Simulation summary

HSE run on O vacancy with added NH near the interface of SiO2 on the polar faces of 4H-SiC (model 3), 0.8 Å into the amorphous SiO2 from interface 1, the Si face, (0001), of 4H-SiC against SiO2 (remark: one site in one model; the passivant doesn't stay bonded at the defect; its rebonding leaves an atom further out short of a bond) finished: spin-only total magnetic moment of the supercell, charge state +1 = 1 μ_B, Hirshfeld spin population of the most spin-polarized atom, N, charge state +1 = 0.70 μ_B